First-principles data

rhombohedral Cu₅W [R32] / DFT (LDA) / density of states within about 0.2 eV of the Fermi energy 0.899 states/eV per atom / maximum local spin moment 0.000 μ_B
cubic TiZr₃O [Pm-3m] / rSCAN / density of states within about 0.2 eV of the Fermi energy 0.790 states/eV per atom
tetragonal Ba₂P [I4₁/amd], with the lattice vectors of Sr₂P / DFT (r2SCAN) / density of states within about 0.2 eV of the Fermi energy 0.590 states/eV per atom / Drude plasma energy ħω_p averaged over directions 2.358 eV / intraband plasma energy for polarisation parallel to the basal plane 2.636 eV / ħω_p,c 1.669 eV / mean ρ0 × λ over crystal directions 35.12 10⁻¹⁶ Ω m² / ρλ figure of merit for basal-plane transport 28.11 10⁻¹⁶ Ω m²
Cu2ZrP2 [P-3m1] / vdW-DF3-opt1 / density of states within about 0.2 eV of the Fermi energy 0.148 states/eV per atom